Computed values

Q: What does r²SCAN+rVV10 give for HfCl4 adsorbed on a full inhibitor layer of pyridine (bound by pyridine → pyridine*; 2.5 per nm²), less one molecule per cell, on bare Ru(0001) (1.57 nm² cell)?
A: The shortest distance from the molecule's Cl to the surface's Ru is 2.49 Å, the shortest distance from the molecule's Hf to the surface's Ru is 2.52 Å, the height of the precursor Hf atom above the topmost heavy atom of the undisturbed layer is 0.1 Å and the Q_Bader(adsorbate) is -0.51 e.